{"compound": "isolated neutral N–Ne atom pair", "system": "pair energy minus the sum of the isolated-atom energies, lowest state found", "method": "scalar-relativistic ωB97M-V", "remark": "not checked against measurements", "interaction energy (0.7 Å apart) [eV]": 61.31, "interaction energy (0.8 Å apart) [eV]": 36.03, "interaction energy (0.9 Å apart) [eV]": 22.25, "interaction energy (1 Å apart) [eV]": 14.55, "interaction energy (1.1 Å apart) [eV]": 10.09, "interaction energy (1.2 Å apart) [eV]": 7.400}
{"compound": "perovskite CaZrO3", "system": "(001) film at +2% biaxial strain, space group P21/m, pseudocubic axes a ≤ b, single domain at 0 K and fixed strain", "method": "GGA-PBEsol", "remark": "not checked against measurements", "mean static permittivity": 73.3, "static permittivity normal to the film": 28.9, "static permittivity along a": 50.3, "static permittivity along b": 141, "static permittivity along c": 28.8}
{"compound": "an isolated pair of neutral N and Re atoms", "system": "lowest electronic state found, classical scattering by the repulsive part of the potential, by centre-of-mass energy", "method": "scalar-relativistic MP2", "remark": "not checked against measurements", "momentum-transfer cross section (at 100 eV) [Å²]": 2.63, "momentum-transfer cross section (at 300 eV) [Å²]": 1.66, "momentum-transfer cross section (at 1000 eV) [Å²]": 0.861, "momentum-transfer cross section (at 3000 eV) [Å²]": 0.413}
{"compound": "W(110) (clean surface)", "system": "reaction [C2H5O]* + Hf(MeCp)2Me(OMe) → Me* + [C2H5O]Hf(MeCp)2(OMe) (Hf(MeCp)2Me(OMe) = methoxo(methyl)bis(methylcyclopentadienyl)hafnium) at a full inhibitor layer of ethanol (bound by EtOH → C2H5O* + ½ H2; 6.7 per nm²), lateral cell area: 1.48 nm²", "method": "r²SCAN+rVV10", "remark": "not checked against measurements; a higher saddle may lie on the way; an inhibitor lifts off the surface, over an unknown barrier; includes a rearrangement of the surface; the top may be a constrained point on the way into the layer", "transition-state energy (relative to the separated reactants) [eV]": 2.42}
{"compound": "Cu", "space_group": "Fm-3m", "system": "Ar trapped at a vacancy, Ar coordinated by 12 Cu", "method": "r²SCAN", "shortest Ar-Cu distance [Å]": 2.68, "distance of Ar from the nearest ideal Cu site (a vacated one) [Å]": 0.00}
{"compound": "[111] asymmetric tilt GB, 49.1°, (0 1 -1)/(-4 5 -1), in fcc Rh", "method": "GGA-PBEsol", "remark": "not checked against measurements", "grain boundary energy [J/m²]": 1.7}
{"compound": "isolated neutral Ar–Au atom pair", "system": "pair energy minus the sum of the isolated-atom energies, lowest state found", "method": "scalar-relativistic MP2", "remark": "not checked against measurements", "interaction energy (1.6 Å apart) [eV]": 11.74, "interaction energy (1.8 Å apart) [eV]": 5.026, "interaction energy (2 Å apart) [eV]": 2.212, "interaction energy (2.2 Å apart) [eV]": 1.034, "interaction energy (2.4 Å apart) [eV]": 0.508, "interaction energy (2.6 Å apart) [eV]": 0.245}
{"compound": "reduced-density amorphous InGaZnO₄ (ρ = 5.53 g cm⁻³)", "system": "O atom (neighbours Ga at 1.91 Å (which has 4 O), Zn at 1.98 Å (4 O), Zn at 2.06 Å (4 O), In at 2.27 Å (5 O); 2.33 Å from the defect) at an O vacancy (charge +2; the missing O was bonded to 1 Ga and 2 Zn; nearest metals Zn at 2.2 Å, Ga at 2.3 Å, Zn at 2.5 Å, Zn at 3.1 Å and Ga at 3.7 Å)", "method": "HSE06 ΔSCF on r²SCAN geometries", "remark": "not checked against measurements; a learned potential made the glass; without the cell's charged background, about 0.2 eV higher per unit of positive charge", "core-level O 1s binding-energy shift (relative to its element's mean in the defect-free film) [eV]": 1.00}
{"compound": "amorphous Ru80C20", "system": "melt-quenched", "method": "GGA-PBEsol", "remark": "not fully relaxed; a learned potential made the glass", "density [g/cm³]": 11.3}
{"compound": "hydroxylated hexagonal La₂O₃(0001) surface with 10.0 OH/nm²", "system": "reaction O-Hf(NEtMe)3* + H2O → O-Hf(NEtMe)2(OH)* + HNEtMe (co-reactant's ligand exchange; following O-H* + Hf(NEtMe)4 → O-Hf(NEtMe)3* + HNEtMe; the grafted Hf is bonded to one O and one OH of the surface), 1.20 nm² slab cell", "method": "r²SCAN+rVV10", "remark": "this method missed its lab check on barriers; the barrier may be largely the molecule's release from another site", "activation barrier (from the adsorbed state) [eV]": 0.28, "transition-state energy (relative to the separated reactants) [eV]": -0.58, "reverse barrier (from the adsorbed products) [eV]": 0.67, "overall barrier (largest rise from any state to a later one, desorption included) [eV]": 0.63}
{"compound": "antipolar Pbca phase of Hf₀.₅Zr₀.₅O₂ with Yb substituted on 18.8% of the cation sites and 4.69% of the O sites vacant for charge compensation", "system": "cell and ions relaxed to zero stress, single Hf₁₃Zr₁₃Yb₆O₆₁ SQS cell", "method": "HSE06 on r²SCAN+rVV10 geometries", "remark": "not checked against measurements; the polar phase is strongly distorted; a more distorted form of the stress-free antipolar phase is lower", "energy relative to the polar Pca21 phase [meV per formula unit]": -0.8}
{"compound": "HfO2/SiO2 on Si(001) (model 2)", "system": "O atom (bonded to 3 Hf at 2.00 to 2.13 Å; 4.0 Å into the amorphous HfO2 from the SiO2/HfO2 interface nearest the channel's upper face) in a stack", "method": "HSE06", "remark": "one small model of the interface", "intrinsic-atomic-orbital (IAO) charge of O (ground state) [e]": -0.77}